DFT results

Crystal; System; Theory; Remark; Result
the reaction Al(Me-amd)Cl* → AlCl* + Me-amd* on Al/Ru-terminated RuAl(110); Me-amd: N,N'-dimethylacetamidinate; harmonic transition-state theory on RPBE//rev-vdW-DF2; -; "log10 k_fwd (s⁻¹) at 200 °C 5.9; log10 k_fwd (s⁻¹) at 300 °C 6.8; log10 k_fwd (s⁻¹) at 400 °C 7.4; log10 k_b (s⁻¹ per site, unit coverages) at 300 °C 7.4"
Co(CO)3(NO)* dissociation into Co(CO)3* and NO* on the Co/Si-terminated CoSi2(110) surface; -; harmonic transition-state theory on RPBE//rev-vdW-DF2; "a bond is so stretched that an adsorbate may be little more than its pieces; a ligand is bound by another atom than usual; the saddle has no imaginary mode on a rigid slab; it probably has a faster way to split"; "log10 k_fwd (s⁻¹) at 200 °C 13.0; log10 k_fwd (s⁻¹) at 300 °C 13.1; log10 k_fwd (s⁻¹) at 400 °C 13.0"